r²SCAN run on a-InGaZnO4 cooled at a rate of 270 × 10¹² K/s, O atom (bonded to 2 Ga and 2 Zn; 3.77 Å from the defect) at an O vacancy holding one H (charge -1; as H on metal; the missing O was bonded to 2 In, 1 Ga and 1 Zn; nearest metals Zn at 1.8 Å, In at 1.8 Å, Ga at 1.9 Å, In at 2.7 Å and Ga at 3.3 Å) (remark: such values missed their lab check; a learned potential made the glass; it may ionize in a larger cell; metals trap two of the electrons, and in HSE06 such forms are almost never as stable as charge +1; includes a lasting rearrangement of the glass) finished: NQCC C_Q for ¹⁷O = -2.67 MHz, quadrupolar asymmetry parameter ηQ = 0.61